DFT results

Crystal	Symmetry	System	Functional	Remark	Result	measured
WGe2 (tungsten digermanide)	I4/mmm	constrained to the WSi2 lattice	LDA	-	calculated E_g 0.00 eV	-
NbWO4 (niobium tungsten oxide)	Cmmm	-1.5% uniaxial strain parallel to [100]	PET-OMAD-S (machine-learned potential)	-	mean atomic volume 11.2 Å^3/atom	-
LaYO3	P3m1	-	GW (G0W0@PBE)	-	calculated smallest valence-to-conduction band gap at the same k-point 6.181 eV	-
Co	Fm-3m	-	LDA	-	mass density 9.767 g/cm^3; average nearest-neighbour interatomic distance 2.420 Å; a 3.422 Å; Co-site bond length averaged over the 12 nearest neighbours 2.420 Å	density 8.8 g/cm³ (fcc, 298 K), a = 3.55 Å (β, fcc)
Zr2Se3S	-	2D slab, biaxial in-plane strain ε = -1.5%	LDA	-	ionization potential 5.61 eV	-
SrCaZr2O6 (strontium calcium zirconium oxide)	I-42m	-	r2SCAN	-	calculated smallest valence-to-conduction band gap at the same k-point 4.294 eV	-
Ag-In-Sn compound AgInSn	P3m1	-	PBE	-	mean atomic volume 24.0 Å^3/atom	-
AlB2-type tantalum diboride	-	under 6 GPa pressure	SCAN	-	average DOS within approximately ±0.2 eV of the Fermi level 0.314 states/eV per atom; avg. Fermi velocity v_F 9.416 10⁵ m/s	-
CdIn2GeO6	P-6m2	-	optB88-vdW	-	average DOS within approximately ±0.2 eV of the Fermi level 0.082 states/eV per atom	-
MgZn4O5	Cm	-	SevenNet-l3i5 (machine-learned potential)	-	compression modulus 129 GPa	-
As4O3S3	C2	-	optB88-vdW	doubtful: it includes the strain energy of another functional's geometry	enthalpy of formation -0.73 eV per atom	-
BaSr2Ti3O9 (barium strontium titanium oxide)	P-3m1	-	r2SCAN	-	hole eff. mass (directional harmonic avg.) 1.172 m₀	-
Ga5AlP6 (gallium aluminum phosphide)	P3m1	-	LDA	doubtful: it includes the strain energy of another functional's geometry	enthalpy of formation -0.42 eV per atom	-
ScGaN2	P3m1	-	PBEsol	-	enthalpy of formation -1.12 eV per atom	-
Sc2TaAsN4	P-6m2	constrained to the Sc2TaSbN4 lattice	PW91	doubtful	average DOS within approximately ±0.2 eV of the Fermi level 0.111 states/eV per atom	-
SnSiO4	P-3m1	-	PBE	-	mean atomic volume 22.3 Å^3/atom	-